Simulation summary

crystal; symmetry; functional; lowest optical phonon at the zone centre (negative if imaginary) [cm⁻¹]
Sc3Ir2Hg3; P-62m; PBEsol; 53.59